Calculated properties

formula; space group; functional; position of the strongest infrared absorption band [cm⁻¹]; I_IR of the strongest band [km/mol]; sum of infrared (IR) band intensities [km/mol]; highest polar LO phonon frequency [cm⁻¹]
Ba₄OP₂; I4mm; r2SCAN+rVV10 and r2SCAN; 93; 1552; 4993; 324
Ca6MnN5; P63/mcm; r2SCAN and PBEsol+U; 720; 3122; 10459; 773
CdK₂N₁₂; C2/m; DFT-r2SCAN; 2179; 5481; 7623; 2258
Mo₂Se₂Te₄W; P3m1; r2SCAN+rVV10 and r2SCAN; 241; 331; 620; 296
Ba₂OS; Pmn2₁; r2SCAN+rVV10 and r2SCAN; 153; 520; 2205; 356
As₂HgO₆; P3̄1m; DFT-r2SCAN; 522; 3314; 6385; 751
Fe₂O₈P₂Sr; P2₁/c; r2SCAN+U and HSE06; 1024; 1034; 8359; 1162
B6P; R-3m; DFT-r2SCAN; 993; 50.7; 320; 994
Mg₃O₄Zn; Cmmm; DFT-r2SCAN; 376; 1526; 4878; 686
MgCo2F6; R3; r2SCAN+U and PBEsol+U; 395; 683; 2119; 552
O₁₀P₂Ti₂V; P2₁/c; r2SCAN+U and HSE06; 1021; 2617; 20514; 1230
Co₂O₉Sr₃Ta; C2; r2SCAN+U and HSE06; 296; 3582; 30662; 850